First-principles data

When MgPt₃ (Cmmm) is calculated with DFT-r2SCAN, the interband ε2 (3 eV) is 9.7 and the interband ε2 (5 eV) is 5.6.
We ran DFT-r2SCAN on Y6BSe5 (C2/m) and found that its interband ε2 (0.5 eV) is 11, its interband ε2 (0.75 eV) is 5.1, its interband ε2 (1 eV) is 5.9, its interband ε2 (1.25 eV) is 3.9, its interband ε2 (1.5 eV) is 3.0 and its interband ε2 (2 eV) is 5.2.
When Hf₃Mn₂Ni (P4/mmm) is calculated with DFT-r2SCAN, the interband ε2 (3 eV) is 22 and the interband ε2 (5 eV) is 12.
When PtInTe (Pca2₁) is calculated with DFT-r2SCAN, the interband ε2 (0.5 eV) is 50, the interband ε2 (0.75 eV) is 32, the interband ε2 (1 eV) is 22, the interband ε2 (1.25 eV) is 14, the interband ε2 (1.5 eV) is 12 and the interband ε2 (2 eV) is 16.
When Y₃Mg₂Pd₂CuAl (Amm2) is calculated with DFT-r2SCAN, the interband ε2 (0.5 eV) is 104, the interband ε2 (0.75 eV) is 57, the interband ε2 (1 eV) is 33, the interband ε2 (1.25 eV) is 22, the interband ε2 (1.5 eV) is 19 and the interband ε2 (2 eV) is 17.
When PdCuSn₂ (P2₁/m) is calculated with DFT-r2SCAN, the interband ε2 (3 eV) is 12 and the interband ε2 (5 eV) is 7.1.
We ran DFT-r2SCAN on SrZn2GaAl (Imm2) and found that its interband ε2 (0.5 eV) is 29, its interband ε2 (0.75 eV) is 21, its interband ε2 (1 eV) is 17, its interband ε2 (1.25 eV) is 15, its interband ε2 (1.5 eV) is 16 and its interband ε2 (2 eV) is 19.
We ran r²SCAN+rVV10 on Ca6AuBi5 (Cmmm) and found that its interband ε2 (3 eV) is 5.7 and its interband ε2 (5 eV) is 6.8.
We ran DFT-r2SCAN on Cr₂GaC (P6₃/mmc) and found that its interband ε2 (0.5 eV) is 25, its interband ε2 (0.75 eV) is 33, its interband ε2 (1 eV) is 44, its interband ε2 (1.25 eV) is 35, its interband ε2 (1.5 eV) is 22 and its interband ε2 (2 eV) is 21.
When YHf₂P₃ (Immm) is calculated with DFT-r2SCAN, the interband ε2 (3 eV) is 9.6 and the interband ε2 (5 eV) is 9.5.
We ran r²SCAN+rVV10 on Y5CTe5 (C2/m) and found that its interband ε2 (3 eV) is 8.0 and its interband ε2 (5 eV) is 8.2.
When LaMg₃Al₂ (Immm) is calculated with DFT-r2SCAN, the interband ε2 (3 eV) is 12 and the interband ε2 (5 eV) is 4.3.